DFT results

Crystal & Symmetry & Theory & Remark & Highest phonon wavenumber at q = 0 (without LO–TO splitting) [1/cm] \\
\hline
Sb$_3$Ga$_4$As$_7$ & R3m & PET-MAD-S 1.6 (machine-learned potential) & doubtful: the cells may differ in a second way, such as a distortion that only some of them made, so their differences needn't come from the stated change; without LO-TO splitting & 267 \\
TiWC & P3m1 & GGA-PBEsol & without LO-TO splitting & 689 \\
PdFe & Pm$\bar{3}$m & EAM (force field) & not the ground state; without LO-TO splitting & 226 \\
Al$_3$Nb$_3$N$_8$ & Pm & SevenNet-l3i5 (machine-learned potential) & without LO-TO splitting & 878 \\